Simulation summary

| Crystal | Space group | Case | Theory | Remark | Result |
|---|---|---|---|---|---|
| Hf2Zn2Sn | Cmmm | - | HSE03 | - | electronic density of states near the Fermi level (within about 0.2 eV) 0.436 states/eV per atom |
| TiRu5 | No. 65 | - | LDA | doubtful: it includes the strain energy of another functional's geometry | E_form -0.1 eV per atom |
| Ba2BiTaO6 | No. 12 | (100) plane strained biaxially by +2% | PET-OMat-S (machine-learned potential) | - | mean atomic volume 17 Å^3/atom |
| Ta4NbW | No. 12 | (010) plane strained biaxially by +0.8% | r²SCAN | - | cell length a 10.47 Å; lattice parameter b 3.239 Å; c-axis length 6.630 Å; D_calc 15.58 g/cc; mean distance to the closest neighbouring atom 2.805 Å; minimum distance from Nb to its nearest neighbors 2.838 Å |
| SrFeCoSi2 | I-4m2 | +0.75% biaxial strain in the (001) plane | HSE06 | - | mean atomic volume 17 Å^3/atom |
| Sc2NiAl | No. 25 | - | HSE06 | - | mean atomic volume 18 Å^3/atom |
| ordered Ge0.25Si0.75 | No. 63 | - | PBEsol | - | VRH shear modulus G 59.38 GPa; Hill-averaged Young's modulus 145.2 GPa; VRH Poisson's ratio 0.223; Vickers hardness HV from an empirical formula 8.966 GPa; longitudinal sound speed in the polycrystalline material 7.267 km s⁻¹ |
| BeMg4Se3Te2 | No. 44 | - | HSE06 | - | electron effective mass 0.22 m₀ |
| Sc3In2N5 | C2/m | - | GW (G₀W₀@r2SCAN) | - | calculated minimum direct band gap 2.633 eV |
| tin sesquiselenide | No. 166 | - | LDA | - | bulk modulus B 48 GPa |
| LiSn2Br5 | P1 | - | GW (G₀W₀@r2SCAN) | - | calculated minimum direct band gap 3.186 eV |
| Sr3PbO4 | No. 38 | - | HSE06 | without LO-TO splitting | highest phonon wavenumber at q = 0 (without LO–TO splitting) 292 cm⁻¹ |